{"formula": "NbCu", "sg": "P4/mmm, tetragonal", "xc": "MACE-MPA-0 (machine-learned potential)", "elastic constant C44 [GPa]": 94.78, "Poisson's ratio (Hill average)": 0.356, "longitudinal speed of sound in a polycrystal [km/s]": 5.117, "transverse speed of sound in a polycrystal [km/s]": 2.422, "elastic Debye temperature [K]": 327.5}